r2SCAN+SOC run on Ti5Ge (space group Cmmm), (100) surface, 5.8 Å film finished: DOS near EF (about ±0.2 eV) = 1.119 states/eV per atom
DFT-HSE06 run on (11-20) Fe2Co3Pd3 surface (space group P3m1), d_slab = 4.0 Å finished: DOS near EF (about ±0.2 eV) = 0.281 states/eV per atom, spin polarization near EF = -11.23 %, max. atomic spin moment ms = 3.384 μ_B
GAM run on (11-20) SrPd2In surface (space group P63/mmc), d_slab = 9.2 Å (remark: doubtful) finished: DOS near EF (about ±0.2 eV) = 0.418 states/eV per atom
DFT-PBEsol run on YCo2Si2 (space group I4/mmm), (100) surface, 5.7 Å film (remark: doubtful) finished: DOS near EF (about ±0.2 eV) = 0.836 states/eV per atom
HISS run on Ba2MgSn6 (space group P-3m1) (remark: doubtful) finished: DOS near EF (about ±0.2 eV) = 0.376 states/eV per atom
DFT-r2SCAN run on (100) Pt4CuAl3 surface (space group Fmmm), d_slab = 9.9 Å (remark: doubtful) finished: DOS near EF (about ±0.2 eV) = 0.365 states/eV per atom
BEEF-vdW run on (100) Ag7Cu2 surface (space group C2/m), d_slab = 4.3 Å (remark: doubtful) finished: DOS near EF (about ±0.2 eV) = 0.336 states/eV per atom
DFT (LDA) run on (001) MnAsSe surface (space group P21/c), d_slab = 5.3 Å finished: DOS near EF (about ±0.2 eV) = 0.668 states/eV per atom, spin polarization near EF = 5.02 %, max. atomic spin moment ms = 2.039 μ_B
DFT-PBEsol run on Ti4IrCo (space group P4/mmm), (110) surface, 8.5 Å film finished: DOS near EF (about ±0.2 eV) = 1.160 states/eV per atom, max. atomic spin moment ms = 0.000 μ_B
DFT-r2SCAN run on BaAuSn3 (space group I4mm), (100) surface, 10.0 Å film (remark: doubtful) finished: DOS near EF (about ±0.2 eV) = 0.292 states/eV per atom
r2SCAN+SOC run on Pt8Pd (space group I4/mmm) finished: DOS near EF (about ±0.2 eV) = 1.622 states/eV per atom
DFT-PBEsol run on (10-10) Ru3PtGa4 surface (space group R-3m), d_slab = 6.1 Å finished: DOS near EF (about ±0.2 eV) = 0.896 states/eV per atom
HSE12s run on (001) YRe4Si2 surface (space group P42/mnm), d_slab = 10.3 Å finished: DOS near EF (about ±0.2 eV) = 0.365 states/eV per atom
TASK run on CeTeCl, (001) slab, approx. thickness 8 Å, Se instead of the outermost Te finished: DOS near EF (about ±0.2 eV) = 1.810 states/eV per atom, spin polarization near EF = 100 %, max. atomic spin moment ms = 1.042 μ_B
DFT-HSE06 run on hafnium digermanide (space group Cmcm) finished: DOS near EF (about ±0.2 eV) = 0.254 states/eV per atom
DFT-PBEsol run on MgPd3Cu2, (10-10) slab, ~7 Å slab cut parallel to {211} of the cubic parent structure, with Ag occupying the outermost Cu sites finished: DOS near EF (about ±0.2 eV) = 0.302 states/eV per atom
rev-vdW-DF2 run on SrZn2Sn2 (space group P21/m), (100) surface, 18.7 Å film finished: DOS near EF (about ±0.2 eV) = 0.269 states/eV per atom
DFT-r2SCAN run on (11-20) LaScNi2Si2 surface (space group P-3m1), d_slab = 6.2 Å finished: DOS near EF (about ±0.2 eV) = 0.732 states/eV per atom
r2SCAN+rVV10 run on Zr2Ge (space group I4/mmm), (100) surface, 7.8 Å film finished: DOS near EF (about ±0.2 eV) = 1.151 states/eV per atom
r2SCAN+rVV10 run on Co2AsTe2 (space group P63/mmc), 2D slab, layer count 3 finished: DOS near EF (about ±0.2 eV) = 0.448 states/eV per atom
DFT-PBEsol run on (010) Y2Hf2N3 surface (space group C2/m), d_slab = 5.0 Å finished: DOS near EF (about ±0.2 eV) = 0.628 states/eV per atom
DFT-HSE06 run on (100) Ta4N5 surface (space group I4/m), d_slab = 6.8 Å finished: DOS near EF (about ±0.2 eV) = 0.195 states/eV per atom
DFT-r2SCAN run on (010) Sr2Pt2InSn3 surface (space group Cm), d_slab = 6.6 Å finished: DOS near EF (about ±0.2 eV) = 0.499 states/eV per atom
DFT-r2SCAN run on (11-20) Zr2NiAsP surface (space group P63/mmc), d_slab = 3.8 Å finished: DOS near EF (about ±0.2 eV) = 0.866 states/eV per atom